{"formula": "monoclinic HfV3O8", "sg": "#8", "xc": "PBEsol", "density of states within about 0.4 eV of the Fermi level [states/eV per atom]": 0.407, "spin polarisation near the Fermi level [%]": 89.03, "largest spin moment on one atom [μB]": 1.151}
{"formula": "tetragonal YSc4AlN6", "sg": "#99", "xc": "vdW-DF-C09", "remark": "doubtful: the average over energy may be far from the value at the Fermi level itself, and can even change the other way", "density of states within about 0.4 eV of the Fermi level [states/eV per atom]": 0.035}
{"formula": "hexagonal Nb5P6", "sg": "#193", "xc": "rev-vdW-DF2", "density of states within about 0.4 eV of the Fermi level [states/eV per atom]": 0.448}
{"formula": "NbW2Mo2Si10", "sg": "Fmmm", "case": "+1.6% biaxial strain in the (100) plane", "xc": "PBEsol", "density of states within about 0.4 eV of the Fermi level [states/eV per atom]": 0.225, "energy relative to the unstrained cell [meV/atom]": 11.35, "mean in-plane stress, positive in tension [GPa]": 8.188}
{"formula": "rhombohedral Hf2NbCr2C5", "sg": "#160", "case": "spin-restricted", "xc": "PBE", "density of states within about 0.4 eV of the Fermi level [states/eV per atom]": 0.542}
{"formula": "Ta3CN2", "sg": "Imm2", "case": "Imm2 order with 50% unlike pairs", "xc": "revTPSS", "density of states within about 0.4 eV of the Fermi level [states/eV per atom]": 0.395}
{"formula": "trigonal RuIrCo", "sg": "#156", "case": "3 GPa", "xc": "PBEsol", "density of states within about 0.4 eV of the Fermi level [states/eV per atom]": 1.192, "largest spin moment on one atom [μB]": 1.302}
{"formula": "WSiC2", "sg": "P3m1", "xc": "PBE", "density of states within about 0.4 eV of the Fermi level [states/eV per atom]": 0.361}
{"formula": "trigonal W2MoN3", "sg": "#156", "case": "biaxial ε∥ = +2%, (0001) plane", "xc": "AM05", "density of states within about 0.4 eV of the Fermi level [states/eV per atom]": 0.692, "mean in-plane stress, positive in tension [GPa]": 7.633}
{"formula": "trigonal WHf3Se2Te6", "sg": "#156", "case": "same cell size and shape as WMo3Se2Te6", "xc": "LAK", "density of states within about 0.4 eV of the Fermi level [states/eV per atom]": 0.547}
{"formula": "ReSeS", "sg": "P-6m2", "xc": "PBE+D3(BJ)", "density of states within about 0.4 eV of the Fermi level [states/eV per atom]": 0.728}
{"formula": "orthorhombic NaYIr5Cu5", "sg": "#35", "xc": "r²SCAN", "density of states within about 0.4 eV of the Fermi level [states/eV per atom]": 0.629}